Computed values

compound	case	functional	remark	activation barrier from the adsorbed reactant [eV]
reaction Ru(Me-amd)2* → Ru(CH3NC(CH3)NCH2)(Me-amd)* + H* on Ru(0001)	Me-amd: N,N'-dimethylacetamidinate	rev-vdW-DF2	this method missed its lab check	0.44
the reaction Mo(PF2)* → Mo* + PF2* on Mo(110)	-	rev-vdW-DF2	this method missed its lab check; the saddle has no imaginary mode on a rigid slab	0.15